Calculated properties

We ran r²SCAN on 6H-Ba3CoSb2O9 and found that its calculated k-mesh bandgap (can be wider than the actual bandgap, values under 0.1 eV given as 0) is 1.49 eV.

When SrPbHfZrO6 (space group R3m) is calculated with WC (remark: doubtful: it includes the strain energy of another functional's geometry), the ΔEf is -2.96 eV per atom.

We ran SCAN on NiWO4 (space group P2/c) (in the ferromagnetic phase) (remark: doubtful: it includes the strain energy of another functional's geometry) and found that its ΔEf is -2.03 eV per atom. Experiment gives NiWO4 (P2/c) a formation enthalpy of -1128.4 kJ/mol (298 K).

When ZrWTe8 (space group P422) (uniaxial strain ε = +0.8% along [110]) is calculated with PET-OMat-S (machine-learned potential), the atomic volume is 30.5 Å3/atom.